First-principles data

formula; functional; remark; result
a single Mo adatom on Cu(110) under 1.5% of biaxial tension; transition-state theory on r²SCAN+rVV10; "not checked against measurements; the adatom is metastable, as it's lower once it enters or rearranges the surface"; "hopping rate per path in the easiest direction at 25 °C 4.4e+09 s⁻¹; hopping rate per path in the easiest direction at 100 °C 1.4e+10 s⁻¹; hopping rate per path in the easiest direction at 250 °C 5.5e+10 s⁻¹"
one Ir adatom on pseudomorphic 2 ML Ir/Ru(0001); transition-state theory on RPBE with r²SCAN+rVV10's prefactor; "not checked against measurements; the added element's arrangement is assumed"; "hopping rate per path in the easiest direction at 25 °C 96000 s⁻¹; hopping rate per path in the easiest direction at 100 °C 3e+06 s⁻¹; hopping rate per path in the easiest direction at 250 °C 1.5e+08 s⁻¹; hopping rate per path in the easiest direction at 400 °C 1.3e+09 s⁻¹"
single Ru adatom on Mo(110) with 0.25 ML Al substituted into the top layer; transition-state theory on RPBE with r²SCAN+rVV10's prefactor; "not checked against measurements; the added element's arrangement is assumed"; "hopping rate per path in the easiest direction at 25 °C 0.0018 s⁻¹; hopping rate per path in the easiest direction at 100 °C 1.8 s⁻¹; hopping rate per path in the easiest direction at 250 °C 4900 s⁻¹; hopping rate per path in the easiest direction at 400 °C 390000 s⁻¹"
single Cu adatom on Co(0001) with 0.25 ML Sn substituted into the top layer; transition-state theory on RPBE; "not checked against measurements; the added element's arrangement is assumed"; "hopping rate per path in the easiest direction at 25 °C 360000 s⁻¹; hopping rate per path in the easiest direction at 100 °C 8.3e+06 s⁻¹; hopping rate per path in the easiest direction at 250 °C 2.9e+08 s⁻¹; hopping rate per path in the easiest direction at 400 °C 2.1e+09 s⁻¹"